Simulation summary

Formula & Symmetry & Case & Method & Remark & Substitutional energy [eV] \\
\hline
MgZr6Al & P4/mmm & Sn substituting for Al, 1 in 4 & OFR2 & doubtful: it includes the strain energy of another functional's geometry & -0.41 \\